Computed values

r²SCAN gives Sr₃VN₃ (space group Cmcm) a calculated band gap of 1.1 eV.
mTASK gives Ba2PbUO6 (space group Fm-3m) a calculated band gap of 1.5 eV.
rMS-RPBEl predicts that Li₃Dy (space group Fm3̄m) (on the lattice of Mg3Dy) has a calculated band gap of 0.0 eV.
optB86b-vdW predicts that MgZrCoIn (space group F-43m) has a calculated band gap of 0.4 eV.
EV93 gives Ca4ZnO5 (space group I4) a calculated band gap of 3.6 eV.
PBEsol+SOC gives TiCrN (space group P4/nmm) a calculated band gap of 0.0 eV.
HSE06+D3(BJ) gives C₃H₆N₈ (space group P1̄) (+1% biaxial strain in the (001) plane) a calculated band gap of 5.3 eV.
r²SCAN gives IrRhCoCu (space group P3m1) (spins up-up-down-down) a calculated band gap of 0.0 eV.
GFN1-xTB (tight binding) gives Ge₃Si₆C (space group R3m) (-1% biaxial strain in the (0001) plane) a calculated band gap of 0.0 eV.
LDA predicts that WTiMoS₆ (space group P3m1) has a calculated band gap of 0.0 eV.
PBE0 predicts that ZnSiSb₂ (space group Pna2₁) has a calculated band gap of 1.7 eV.
LAK predicts that KBa2BiO5 (space group Immm) (-1.5% biaxial strain in the (010) plane, other dimensions held) has a calculated band gap of 2.1 eV.
N12 gives Cs₄CrGeBr₁₂ (space group R3̄m) (-3% uniaxial strain along [0001]) a calculated band gap of 0.0 eV.
GGA-PBEsol predicts that Ti₁₂HfIn₃ (space group Imm2) (at 1.5 GPa) has a calculated band gap of 0.0 eV.
rVV10 predicts that C5H12N2S (space group P21/c) (at 2 GPa) (remark: doubtful: the cell isn't fully relaxed) has a calculated band gap of 3.7 eV.
HISS gives Au3Ag (space group Pmm2) a calculated band gap of 0.0 eV.
LDA+U gives cubic perovskite TlMnF₃ (-2% uniaxial strain along [001]) a calculated band gap of 2.9 eV.
evGW@r2SCAN gives cubic K₂ReCl₆ (remark: not the ground state) a calculated band gap of 4.8 eV.
TASK gives Cu₂PbSnSeTe₃ (space group Ama2) a calculated band gap of 0.8 eV.
HSE06 gives BaAl₄O₇ (space group C2/c) a calculated band gap of 5.4 eV.
HSE06+D3(BJ) gives C₂₂H₂₅Br₂NO₂S₂Ge (space group P1̄) a calculated band gap of 2.5 eV.
In experiments on RuGa2 (Fddd), the band gap is 0.42 eV. GW (G0W0@r2SCAN) gives RuGa2 (space group Fddd) a calculated band gap of 1.0 eV.
HSE06 gives Zr₃Bi₂Sb (space group Cmcm) (-4.5% uniaxial strain along [010]) a calculated band gap of 0.0 eV.
r²SCAN gives Ba₂CaNbS₆ (space group C2/m) (at 4 GPa) a calculated band gap of 0.0 eV.